- Li2ZrF6 (space group P-31m), (11-20) surface, 7.5 Å film: vdW-DF2 (remark: doubtful: it includes the strain energy of another functional's geometry) surface energy 1.06 J/m²
- Y₆Sb₂AsTe₃ (space group No. 2), neutral Te vacancy (site 2 of 2), 36-atom cell, from the pure elements: HSE06 (remark: doubtful: it includes the strain energy of another functional's geometry) defect formation energy 4.06 eV
- La3BiO6 (space group R-3), Pr substituting for La, 1 in 12: PBEsol net spin moment of the cell 2 μB, largest spin moment on one atom 1.853 μB
- copper indium disulfide (space group No. 33), (010) surface plane, 11.6 Å film: LDA electron affinity 4.50 eV [observed: CuInS2 (chalcopyrite, I-42d): electron affinity 4.04 eV]